crystal, symmetry, method, E_f [eV/atom]
Sc2ZrB5, No. 63, r2SCAN meta-GGA, -0.9
LuPa3N4, No. 129, r2SCAN meta-GGA, -1.8
Al2TiTe4, No. 160, rev-vdW-DF2, -0.4
Co2Au3Al3, No. 123, r2SCAN meta-GGA, -0.4
GeSi11C12, No. 157, r2SCAN+rVV10, -0.3
NaLi2Ga4SbTe6, P1, r2SCAN meta-GGA, -0.6
CaMnO2, R-3m, r2SCAN meta-GGA, -2.5
Hf2NbWC4, No. 59, r2SCAN meta-GGA, -0.7